Computed values

At the r²SCAN level, interstitial N paired with interstitial N (N_i–N_i) in wurtzite AlN (charge -1, C1 symmetry, atom: the other of the defect's two N, with 2 N and 2 Al as neighbours) (remark: the defect has a further local mode, which wasn't calculated) shows a maximum eigenvalue of the atom's 3×3 on-site Hessian block (all other atoms frozen) of 51.8 eV/Å², an on-site force constant along the intermediate principal axis (all other atoms fixed) of 38.8 eV/Å² and a self-force constant along the softest principal axis with the rest of the lattice frozen of 10.3 eV/Å².
At the r²SCAN level, a P substitutional on N paired with a N monovacancy (P_N–V_N) in wurtzite GaN (charge 0, Cs symmetry, atom: the defect's P, with 4 Ga as neighbours) shows a maximum eigenvalue of the atom's 3×3 on-site Hessian block (all other atoms frozen) of 21.1 eV/Å², an on-site force constant along the intermediate principal axis (all other atoms fixed) of 19.4 eV/Å² and a self-force constant along the softest principal axis with the rest of the lattice frozen of 19.2 eV/Å².
According to r²SCAN, Si on C's site next to Si on C's site in 4H-SiC (space group P63mc) (4H polytype, charge +2, Cs symmetry, atom: the defect's Si, with 5 Si as neighbours) has a maximum eigenvalue of the atom's 3×3 on-site Hessian block (all other atoms frozen) of 26.9 eV/Å², an on-site force constant along the intermediate principal axis (all other atoms fixed) of 25.8 eV/Å² and a self-force constant along the softest principal axis with the rest of the lattice frozen of 11.0 eV/Å².
At the r²SCAN level, a C substitutional on O paired with an Y substitutional on Zr (C_O–Y_Zr) in ordered Hf0.5Zr0.5O2 (space group Pc) (polar orthorhombic phase, Hf and Zr in alternate (001) planes, charge +1, at a 3-fold site of O, C1 symmetry, atom: the defect's C, with 2 O, 2 Hf and 1 Y as neighbours) shows a maximum eigenvalue of the atom's 3×3 on-site Hessian block (all other atoms frozen) of 30.5 eV/Å², an on-site force constant along the intermediate principal axis (all other atoms fixed) of 17.1 eV/Å² and a self-force constant along the softest principal axis with the rest of the lattice frozen of 13.1 eV/Å².
At the r²SCAN level, a Si substitutional on Hf paired with a Ta substitutional on Hf (Si_Hf–Ta_Hf) in monoclinic HfO2 (charge 0, C1 symmetry, atom: the defect's Si, with 3 O as neighbours) shows a maximum eigenvalue of the atom's 3×3 on-site Hessian block (all other atoms frozen) of 33.3 eV/Å², an on-site force constant along the intermediate principal axis (all other atoms fixed) of 25.5 eV/Å² and a self-force constant along the softest principal axis with the rest of the lattice frozen of 20.4 eV/Å².
According to r²SCAN, a Na substitutional on Zn paired with a S substitutional on O (Na_Zn–S_O) in wurtzite OZn (space group P63mc) (charge +3, C1 but nearly Cs symmetry, atom: the defect's S, with 2 O, 1 Zn and 1 Na as neighbours) (remark: further local modes may be missing) has a maximum eigenvalue of the atom's 3×3 on-site Hessian block (all other atoms frozen) of 29.1 eV/Å², an on-site force constant along the intermediate principal axis (all other atoms fixed) of 25.7 eV/Å² and a self-force constant along the softest principal axis with the rest of the lattice frozen of 11.1 eV/Å².
According to r²SCAN, an Al substitutional on Y paired with a Zr substitutional on Y (Al_Y–Zr_Y) in C-type O3Y2 (charge +1, C1 symmetry, atom: the defect's Al, with 4 O as neighbours) (remark: the structure may be metastable in r2SCAN) has a maximum eigenvalue of the atom's 3×3 on-site Hessian block (all other atoms frozen) of 23.2 eV/Å², an on-site force constant along the intermediate principal axis (all other atoms fixed) of 19.8 eV/Å² and a self-force constant along the softest principal axis with the rest of the lattice frozen of 13.2 eV/Å².